DFT results

Calculations on SiClCH₃(ads) → CH₃(ads) + SiCl(ads) on NbSi₂(101̄2) with Si termination with rev-vdW-DF2 (remark: this method missed its lab check; the surface itself rearranges) yield a transition-state energy relative to the adsorbed reactant of 0.84 eV.
With RPBE//rev-vdW-DF2, we obtain for the reaction Mo(N(CH3)2)4(NH)* → Mo(HN(CH3)2)(N(CH3)2)3N* on Mo/N-terminated β-Mo2N(001) a transition-state energy relative to the adsorbed reactant of 1.58 eV.
Calculations on adsorbed NH on the (101̄1) surface of ruthenium (0.93 nm² surface supercell) with r²SCAN+rVV10//rev-vdW-DF2 yield an adlayer formation energy per adsorbate at 13.0/nm², with gaseous NH₃ and H₂ as reference states of -0.19 eV and an adlayer formation energy per adsorbate at 15.1/nm², with gaseous NH₃ and H₂ as reference states of 0.14 eV.
Calculations on NEt3 adsorbed on bare W(110) (adsorbed without dissociation, 0.88/nm²) with r²SCAN+rVV10 yield a Bader net charge on the adsorbed molecule or its fragments of -0.05 e and an adsorbate-induced work-function shift, Δφ of -1.49 eV.
Calculations on planar-constrained hexagonal h-AlN with 4.17% of the cations replaced by In (zero pressure, one Al₄₆In₂N₄₈ SQS) with r²SCAN+rVV10 yield an effective number of nearest neighbors of Al of 4.6, an average bond length lav of Al of 1.948 Å, an effective number of nearest neighbors of In of 4.9, an average bond length lav of In of 2.125 Å, an effective number of nearest neighbors of N of 4.6 and an average bond length lav of N of 1.952 Å.
With HSE06, we obtain for F_O in HfO₂ (Pca2₁, No. 29) (O site, CN = 3 (Hf), d_avg = 2.10 Å, M = 0 μB (q = +1), 1 μB (q = 0)) (remark: one charge is never the lowest (negative U); such energies were too low in their lab check) a Franck-Condon photoionization energy for electron release from charge 0 of 1.69 eV and an Eem for hole capture at q = 0 (vertical, if radiative) of 4.39 eV.
With DD-PBE0 on HSE06 geometries, we obtain for P on N's site in beta-Si3N4 (P63/m) (charge -1, spin 1/2, on the N site with 3 Si at a mean 1.74 Å, about C1 symmetry, nucleus: N with 3 Si at 1.70 to 1.76 Å, 1.76 Å from the atom with the most spin) (remark: this charge is never the stable one) an a_iso(¹⁴N) of 48.4 MHz, a dipolar hyperfine coupling T of ¹⁴N (A∥ = A_iso + 2T) of 1.64 MHz, a ¹⁴N nuclear quadrupole coupling constant of -2.31 MHz and a net unpaired spin inside the atomic Voronoi polyhedron of 0.056 electrons.
With optB88-vdW//rev-vdW-DF2, we obtain for the reaction cyclo[CH2CH2CH2CHCHCH]* → chd* + H* on Ru/Si-terminated CsCl-type RuSi(110) (chd: 1,3-cyclohexadiene) (remark: not checked against measurements) a ΔE_rxn (species adsorbed separately) of 0.05 eV.
Calculations on Ge-Si bond breaking by H₃PO₄(aq) in SiGe modeled as a GeH₂(SiH₃)-SiH₃ cluster (direct mechanism with no adduct intermediate, 3 additional explicit waters, etchant concentration 1 mol/L) with r²SCAN-D4/SMD//B3LYP-D4 (remark: this method missed its lab check; the change with temperature is unreliable; ωB97M-V's barriers for Ge and SiGe are far above those from measured etch rates) yield a common logarithm of the transition-state theory (TST) rate per bond per second in 1 molar etchant at 80 °C of -14.7 and a common logarithm of the transition-state theory (TST) rate per bond per second in 1 molar etchant at 160 °C of -11.4.
Calculations on a Zn atom (bonded to 4 O at 1.89 to 2.12 Å) in amorphous phase of In-Ga-Zn-O with 1:3:6 cation stoichiometry (pristine, quenched model 3) with HSE06 on r²SCAN geometries (remark: such values missed their lab check; a learned potential made the glass) yield a ⁶⁷Zn C_Q of 26.0 MHz.
Calculations on C solute at the Σ5 (310)[001] STGB in bcc Mo (interstitial site, solute coverage 1.27 atoms/nm²) with r²SCAN + Landauer transport (remark: this method missed its lab check on pure metals' clean boundaries; may not be converged) yield a ΔRA relative to the clean boundary of 0.096 fΩ m², a specific resistance (resistance × area) of 0.762 fΩ m², an average probability of electron reflection of 48.3 % and an area-normalised Landauer conductance, G/A of 0.6338 ×10¹⁵ S/m².
With r²SCAN, we obtain for tetragonal BMo₂ (I4/mcm, No. 140) (r2SCAN-optimized geometry) (remark: the lattice has imaginary phonons at 295 K in one or more functionals) a (ρ₀λ)_a, constant mean free path of 8.41 ×10⁻¹⁶ Ω m², a ρ₀λ product along c (constant mean free path approximation) of 6.58 ×10⁻¹⁶ Ω m² and a ρλ product (constant mean free path, from the direction-averaged conductivity) of 7.70 ×10⁻¹⁶ Ω m².
With r²SCAN, we obtain for Ge on Al's site in TiAl3 (I4/mmm) (the lowest of the inequivalent sites, rich limits set by the pure elements or spontaneous vacancies, ignoring other compounds) (remark: not checked against measurements) a solution energy of Ge under Ti-rich conditions, relative to bulk Ge of -0.64 eV and a solution energy of Ge under Al-rich conditions, relative to bulk Ge of -0.05 eV.
With harmonic transition-state theory on rev-vdW-DF2, we obtain for the reaction CH2CCC* → CH2C* + C2* on Co/Si-terminated CoSi(100) (remark: this method missed its lab check on barriers) a log10(kf/s⁻¹) at 200 °C of 0.8, a log10(kf/s⁻¹) at 300 °C of 3.0, a log10(kf/s⁻¹) at 400 °C of 4.5 and a log₁₀(k_−1/s⁻¹), reverse step, per site with θ = 1 for each reacting adsorbate, T = 300 °C of 8.3.
Calculations on gaseous TaH2F2⁺ (singlet, cation of: difluorodihydridotantalum) with ωB97X-D3(BJ) yield an E_ZPE of 0.509 eV, a minimum harmonic frequency ω_min of 178 1/cm and a largest harmonic wavenumber of 2061 1/cm.
Calculations on the extrinsic-type stacking fault on the (0001) plane of SZn (P6₃mc, No. 186) with LDA on r²SCAN geometries yield an electron potential-energy step across the fault, towards the cation face of -0.011 eV.